Simulation summary

- H_i near the pseudomorphic Si0.75Ge0.25/Si(001) interface, 6.8 Å into Si from interface 1, 2 Si bonds at q = +1, 1 Si bonds at q = -1: HISS (remark: one site in one model; shallow levels aren't counted) stable charge state at the VBM of Si0.75Ge0.25 1 e, stable charge state for the Fermi level at the Si0.75Ge0.25 conduction band minimum -1 e